{"formula": "β-Si3N4(10-10) with 4.5 NH2 and 4.5 NH per nm²", "case": "etch step (*N)3Si(OH) + H2O(g) → (*N)2Si(OH)2 + *NH (H2O breaking the Si-N back bond, with a neighbouring group of the surface as the proton's relay), 1.32 nm² cell", "xc": "r²SCAN+rVV10", "remark": "charges from the smooth valence density", "total Bader charge of the gas-derived atoms in the adsorbed product state [e]": -0.40}
{"formula": "bare Ag(111)", "case": "ordered monolayer of the alkyne C12H5F17 (R-C≡CH → RCC* + ½ H2, R = 1H,1H,2H,2H-perfluorodecyl), 3.47 molecules per nm², 1 per cell", "xc": "optB88-vdW on rev-vdW-DF2 geometries", "remark": "this kind of calculation missed its lab check; such changes were mostly too negative; noisy by about 0.05 eV", "ΔWF upon coating [eV]": 0.44}
{"formula": "(2×2)-O_fcc/Ir(111) at θ_O = 0.25", "case": "N atom (in C4H12N2Si; bonded to 2 C and Si, and to Ir of the surface) of reacted SiH2(NMe2)2 (split into C4H12N2Si (on Ir and O), H (on O) and H (on Ir)), adsorbed at a surface density of 0.98 × 10¹⁴ per cm²", "xc": "RPBE ΔSCF on r²SCAN+rVV10 geometries", "remark": "its lab check passed, but had no case like this; other products may be lower", "N 1s binding energy (referenced to the Fermi level, calibrated to one measured line) [eV]": 398.89}
{"formula": "SiH2(OH)-SnH3 + HO2⁻ reaction in aqueous solution (Si–Sn bond oxidation, SiGeSn cluster model)", "case": "1 M etchant, +3 explicit H2O, multi-step oxidation", "xc": "B3LYP-D4/C-PCM", "remark": "this method missed its lab check", "increase in Gibbs energy at 25 °C across the pair of points setting the barrier in ωB97M-V [kJ/mol]": 45.3}
{"formula": "α-cristobalite SiO2(101) at a single-silanol coverage of 4.9 groups/nm²", "case": "etch step (*CH2)SiF3 + HF(g) + H2O(g) → *CH3 + H2O(g) + SiF4(g) (HF breaking the last Si-C back bond, with H2O as the proton's relay), periodic slab with a lateral area of 1.63 nm²", "xc": "HSE06-D3(BJ)//r²SCAN+rVV10", "remark": "not checked against measurements", "combined adsorption energy E_ads of both molecules in the pre-reaction complex (negative if favourable) [eV]": -1.39, "overall reaction energy (isolated reactants to isolated products) [eV]": -0.93, "E(adsorbed products) − E(separated reactants) [eV]": -1.61, "energy required to desorb both gaseous products [eV]": 0.68}
{"formula": "a-InGaZnO (In:Ga:Zn = 10:1:1)", "case": "O atom (bonded to 2 In and 2 Zn; 3.43 Å from the defect) at an O vacancy (charge 0; the missing O was bonded to 4 In; nearest metals In at 1.7 Å, In at 2.0 Å, In at 2.5 Å, In at 2.9 Å and Zn at 3.7 Å)", "xc": "DFT-r2SCAN", "remark": "not checked against measurements; a learned potential made the glass; with the core hole its sign may differ", "O 1s binding energy shift without final-state effects, relative to the O average in the defect-free film [eV]": 0.00, "O 1s binding energy shift in the initial-state approximation, relative to the same atom without the defect [eV]": 0.03}
{"formula": "2H-AlN", "case": "Y(Al)-B(Al), charge +1, spin 1/2, about Cs symmetry, nucleus: Al with 4 N at 1.87 to 1.89 Å, 4.61 Å from the atom with the most spin, mean of 2 alike", "xc": "r²SCAN on HSE06 geometries", "remark": "the isotropic part lacks core polarization", "isotropic hyperfine parameter a for ²⁷Al [MHz]": 4.06, "axial part b of the aluminum-27 hyperfine interaction (A∥ = A_iso + 2b) [MHz]": 1.30}
{"formula": "otherwise clean GaP(110)", "case": "reaction Al(CH3)2* → AlCH3* + CH3* (decomposition of an adsorbed fragment; the group's CH3 moves to a surface Ga atom that is bonded to its site, and its Al atom bonds to a surface P atom that is two bonds from its site) at two bonded surface atoms (Ga-CH3 and P-Al(CH3)2), 1.25 nm² cell", "xc": "r²SCAN+rVV10", "remark": "the surface rearranged as it relaxed", "zero-point correction to the activation barrier (from the start of the path) [eV]": 0.00}
{"formula": "gaseous NbF5(PH3)", "case": "name: pentafluoro(phosphine)niobium", "xc": "binary-encounter-Bethe (BEB) theory on G0W0 levels//ωB97X-D3(BJ)", "remark": "not checked against measurements", "electron-impact total ionization cross section (TICS) at 15 eV [Å²]": 0.309, "electron-impact total ionization cross section (TICS) at 20 eV [Å²]": 2.73, "electron-impact total ionization cross section (TICS) at 30 eV [Å²]": 7.14, "electron-impact total ionization cross section (TICS) at 50 eV [Å²]": 11.6, "electron-impact total ionization cross section (TICS) at 70 eV [Å²]": 13.3, "electron-impact total ionization cross section (TICS) at 100 eV [Å²]": 13.9}
{"formula": "HfF4(100) with an extra HfF4 formula unit", "case": "reaction HfBr3* + F* + SiBr4(g) → HfBr4* + SiFBr3(g) at the added Hf atom (originally bonded to 6 F), lateral cell area of 1.52 nm²", "xc": "RPBE//r²SCAN+rVV10", "remark": "not checked against measurements; a state may be metastable", "energy of reaction for ligand uptake [eV]": -0.41}
{"formula": "alpha-Al2O3", "case": "La(Al)-Ga(Al), charge +2, spin 1, about C1 symmetry, nucleus: O with 4 Al at 1.85 to 2.00 Å, 2.51 Å from the atom with the most spin", "xc": "DFT-HSE06", "¹⁷O isotropic hyperfine coupling constant [MHz]": -3.91, "¹⁷O dipolar hyperfine coupling T (A∥ = a_iso + 2T) [MHz]": -4.76, "¹⁷O C_Q [MHz]": 1.83, "asymmetry parameter of the electric-field-gradient (EFG) tensor": 0.70, "Voronoi spin population of the atom [electrons]": 0.052, "s-orbital spin population in the atom's PAW sphere [electrons]": 0.001}
{"formula": "lithium diffusion along the Σ5 (210)[001] symmetric tilt grain boundary in fcc rhodium", "xc": "RPBE", "remark": "the same calculation in r2SCAN missed its lab check", "energy of Li in the substitutional position above its ground-state configuration there [eV]": 0.00, "energy of the Li–vacancy pair on the Rh lattice sites above the Li ground-state configuration there [eV]": 0.73, "energy difference between the Li interstitial or interstitialcy and the most stable state of Li there [eV]": 0.07}
{"formula": "3DMAS on a bare Pd(111) slab", "case": "adsorbed without dissociation, 0.95/nm²", "xc": "r²SCAN+rVV10", "remark": "partly dissociated, with a bond stretched by over 18%; at best metastable, as a reacted form is lower in r2SCAN+rVV10", "Bader net charge on the adsorbed molecule or its fragments [e]": 0.43, "adsorbate-induced work function change [eV]": -1.44}
{"formula": "baddeleyite-type HfO2", "case": "point defect Rh(i), charge 0, spin 1/2, about C1 symmetry, nucleus: Rh with 5 O at 2.11 to 2.44 Å and 2 Hf at 2.46 to 2.52 Å, part of the defect and with the most spin", "xc": "r²SCAN on HSE06 geometries", "remark": "transition-metal guests' couplings missed their lab check; this charge is never the stable one; the orbital term is left out, and may be large", "Fermi contact hyperfine coupling of ¹⁰³Rh [MHz]": 125, "anisotropic ¹⁰³Rh hyperfine constant b (A∥ = a + 2b) [MHz]": 22.5}
{"formula": "zinc-blende AlAs", "sg": "F-43m", "case": "interstitial Cu, charge +1", "xc": "r²SCAN + T-matrix", "remark": "not checked against measurements; the defect's scattering is probably a little low; a charged defect's resonance can depend on the cell's size", "lowest resonance frequency of phonon scattering from scattering phase shifts, sharp and broad resonances alike [THz]": 1.7}
{"formula": "perovskite SrTiO3 with 1 C for Ti in 8 formula units", "case": "stress-free, space group P1, pseudocubic axes a ≤ b ≤ c", "xc": "DFT (LDA)", "remark": "the same calculation in r2SCAN+rVV10 missed its lab check; the cell is polar, so this may be a frozen ferroelectric's response; omits the quantum motion that keeps real SrTiO3 non-polar", "soft-mode frequency along the a axis [cm⁻¹]": 100, "proportion of the ionic dielectric response along a arising from the soft phonon": 0.10}
{"formula": "HfZrO4", "sg": "Pc", "case": "point defect S(O), 2Hf+1Zr-coordinated O site (mean 2.11 Å), net spin polarization 0 μB in the +2 charge state and 1 μB in the +1 charge state, +1 state taken in its metastable configuration", "xc": "DFT-HSE06", "remark": "a lower electronic state was found; one charge is never the lowest (negative U); the carrier changes its orbital on the way; one vibration describes it poorly; such barriers missed their lab check, and real ones can be far lower", "Marcus electron-capture barrier, q = +2 [eV]": 0.02}
{"formula": "amorphous In-Ga mixed oxide with a molar In-to-Ga ratio of 1:1", "case": "O atom (bonded to 1 In and 2 Ga at 1.88 to 2.15 Å), non-defective cell, melt-quench realization 6", "xc": "DFT-r2SCAN", "remark": "such values missed their lab check; a learned potential made the glass", "NQCC C_Q for ¹⁷O [MHz]": 5.65, "EFG tensor asymmetry": 0.35}
{"formula": "the reaction HCl* + O* → OH* + Cl* on Si/Ti-terminated Ti5Si3(0001)", "xc": "r²SCAN+rVV10//rev-vdW-DF2", "remark": "the same calculation in rev-vdW-DF2 missed its lab check; run without spin, with rev-vdW-DF2's change with spin added; the program warned about an electronic state; an adsorbed atom has sunk below the surface", "E_act vs. separately adsorbed reactants [eV]": 0.27}
{"formula": "monoclinic HfO2(001) slab supported on non-crystalline SiO2", "case": "O vacancy (charge -1; spin moment 1 μB; 2.5 Å into the monoclinic HfO2 from the interface; nearest its centre are Hf at 1.9 Å, Hf at 2.1 Å and Hf at 2.2 Å) in a stack", "xc": "PBEsol on HSE06 geometries", "remark": "atoms' shifts narrowly missed their lab check; one small model of the interface", "defect-induced O 1s BE shift without final-state effects (one atom 2.6 Å from the defect center, higher signed value of the 2 site types there) [eV]": -0.07, "change in initial-state O 1s binding energy caused by the defect at one atom 2.7 Å from its centre [eV]": -0.29, "change in initial-state O 1s binding energy caused by the defect at one atom 2.8 Å from its centre [eV]": -0.32, "change in initial-state O 1s binding energy caused by the defect at one atom 3.0 Å from its centre [eV]": -0.23, "change in initial-state O 1s binding energy caused by the defect at one atom 3.1 Å from its centre [eV]": -0.25, "change in initial-state O 1s binding energy caused by the defect at one atom 3.4 Å from its centre [eV]": -0.31}
{"formula": "In-substituted C54-TiSi2(131) (one Ti site, 4.6 Å below the Si/Ti-terminated surface)", "case": "indices refer to a cell with a < b < c", "xc": "rev-vdW-DF2", "height of the indium atom over the uppermost atoms of the pristine surface [Å]": -4.49, "off-centre displacement of the indium atom [Å]": 0.11, "In–Si nearest-neighbour distance [Å]": 2.72, "In–Ti nearest-neighbour distance [Å]": 3.19, "q_Bader(In) [e]": 0.25, "greatest distance moved by a host atom [Å]": 0.35}
{"formula": "Al", "sg": "Fm-3m", "case": "tungsten atoms randomly occupying aluminum lattice sites, mean over directions with stationary atoms, 12.0 defects for every 100 sites of the host lattice", "xc": "r²SCAN + Kubo-Greenwood on PBEsol geometries", "residual resistivity ρ_0 [micro-ohm cm]": 89.6, "specific residual resistivity of the defects ρ_0/c [μΩ cm per % of sites]": 7.5}
{"formula": "La-doped polar orthorhombic Hf0.75Zr0.25O2 (Pca2₁) with La on 12.5% of cation sites and charge-compensating vacancies on 3.12% of O sites", "case": "zero stress, single Hf21Zr7La4O62 SQS, homogeneous polarization switching via Pbcm, O ions crossing the cation planes", "xc": "r²SCAN+rVV10", "remark": "not checked against measurements; includes an atom's hop to another site", "ΔE_sw (switching barrier) [meV per formula unit]": 162.7, "ΔE(reversed − initial), same dopant site occupancy [meV per formula unit]": 29.1, "c-axis spontaneous polarization, half the polarization change on switching [μC/cm2]": 68.3}
{"formula": "perovskite BaTiO3 with 1 Bi for Ba and 1 Sc for Ti in 8 formula units", "case": "one quasi-random cell, stress-free, space group R3m", "xc": "r²SCAN+rVV10", "remark": "not checked against measurements", "average Sc bond length [Å]": 2.085, "shortest bond distance involving scandium [Å]": 2.034, "Sc-site ECoN": 5.8, "largest scandium shift from the ideal position [Å]": 0.17, "largest oxygen shift from the ideal position [Å]": 0.16}